DFT results

[DFT-r2SCAN] Cu2SnS3 (space group Cc): average net Bader charge per Cu atom = 0.54 e, average net Bader charge per Sn atom = 1.47 e, average net Bader charge per S atom = -0.85 e
[DFT-r2SCAN] FeCaOSe (space group #36): average net Bader charge per Ca atom = 1.54 e, average net Bader charge per Fe atom = 1.14 e, average net Bader charge per O atom = -1.37 e, average net Bader charge per Se atom = -1.32 e